Simulation summary

With r2SCAN, we obtain for Mn substituting for Ti at the (011) twin boundary in C54 TiSi2 (substituting on the most compressed Ti site, one solute atom per 1.13 nm², with a the shortest axis and c the longest) (remark: not checked against measurements) a segregation energy from a substitutional site in bulk TiSi2 (negative if bound) of 0.03 eV.